Simulation summary

r2SCAN-D4/SMD//B3LYP-D4 predicts that the cleavage of the Sn–O bond by aqueous OH⁻ in the Sn(OH)2F-OSn(OH)3 cluster model of SnO2 (reactants plus 3 explicit H2O, etchant conc. 1 M, hydrolysis route) (remark: this method missed its lab check; the change with temperature is unreliable; the metal has fewer neighbors than in many solids, so may react far more easily than its film; the metal may hold too few waters; ωB97M-V's barriers on metals are below measured ones; forms with a further bridge, which can be much lower, were left out) has a base-10 logarithm of the per-bond Eyring rate in s⁻¹ at 80 °C and an etchant concentration of 1 mol L⁻¹ of 5.6.